{"compound": "Zr2ZnSi", "space_group": "Amm2", "method": "r2SCAN", "unscreened plasma energy of the conduction electrons [eV]": 3.86, "minimum Drude plasma frequency over polarization directions [eV]": 3.13, "lowest bulk plasmon energy [eV]": 16.62, "solar absorptance αs (opaque) [%]": 50, "T_lum (film thickness 10 nm) [%]": 30, "hyperbolic bandwidth [eV]": 0.00}
{"compound": "LaPtGa2Ge", "space_group": "I4mm", "method": "r2SCAN", "unscreened plasma energy of the conduction electrons [eV]": 4.12, "lowest bulk plasmon energy [eV]": 14.45, "solar absorptance αs (opaque) [%]": 43, "T_lum (film thickness 10 nm) [%]": 21, "hyperbolic bandwidth [eV]": 0.00, "mean interband ε″ (800–2500 nm)": 34}
{"compound": "Y3Cu4Zn4", "space_group": "Immm", "method": "r2SCAN", "unscreened plasma energy of the conduction electrons [eV]": 5.09, "minimum Drude plasma frequency over polarization directions [eV]": 4.28, "lowest bulk plasmon energy [eV]": 13.03, "LSPR quality factor −ε′/ε″ (λ = 633 nm)": 1.7, "solar absorptance αs (opaque) [%]": 26, "T_lum (film thickness 10 nm) [%]": 46}
{"compound": "WRhPt2", "space_group": "Pmmn", "method": "r2SCAN", "unscreened plasma energy of the conduction electrons [eV]": 3.54, "minimum Drude plasma frequency over polarization directions [eV]": 2.30, "solar absorptance αs (opaque) [%]": 37, "T_lum (film thickness 10 nm) [%]": 8, "hyperbolic bandwidth [eV]": 0.00, "mean interband ε″ (800–2500 nm)": 47}